Computed values

With EAM (force field), we obtain for NiAu2 [C2/m] (16 GPa) an average volume per atom of 13.8 Å³ per atom.
With GFN1-xTB (tight binding), we obtain for ordered Si0.5Sn0.25Ge0.25 [C2/m] (remark: doubtful: a label or description may not fit the structure that was computed) an average volume per atom of 25.6 Å³ per atom.